Crystal; System; Theory; Remark; Oxygen-17 quadrupolar coupling C_Q [MHz]
amorphous InGaZnO4 cooled from the melt at 270 K/ps; "O atom (bonded to 1 In, 1 Ga and 2 Zn; 3.62 Å from the defect) at interstitial H (charge +1; as a hydroxyl; nearest metals Zn at 2.4 Å, Zn at 2.5 Å, Ga at 2.6 Å, In at 2.8 Å and Zn at 2.8 Å)"; HSE06 on r2SCAN geometries; "such values missed their lab check; a learned potential made the glass; includes a lasting rearrangement of the glass"; -1.53